Fe3O12Sr4Zn in Im-3m
functional: r2SCAN+U
net moment: 0.55 μB/atom

AgCr4Cu3O12 in Im-3
functional: r2SCAN+U
net moment: 0.00 μB/atom

Tl5PuTe4 in C2/m
functional: r2SCAN+rVV10
net moment: 0.00 μB/atom

Rb3Cu2InF9 in C2/m
functional: r2SCAN+U
net moment: 0.07 μB/atom

CuGe2MgO6 in C2/c
functional: r2SCAN+U
net moment: 0.00 μB/atom

Co3OF5 in P-1
functional: r2SCAN+U
net moment: 0.11 μB/atom

Cl5Pu2Rb in I4/mcm
functional: r2SCAN+rVV10
net moment: 1.50 μB/atom

FePd5Pt6 in Cmmm
functional: r2SCAN
net moment: 0.60 μB/atom

F6MoSn in C2/m
functional: r2SCAN+U
net moment: 0.25 μB/atom

AgMnPd3 in P21/m
functional: r2SCAN
net moment: 0.00 μB/atom

Cr2F12Zn in P-1
functional: r2SCAN+U+rVV10
net moment: 0.13 μB/atom

Ag3F6Ge in Pnnm
functional: r2SCAN
net moment: 0.00 μB/atom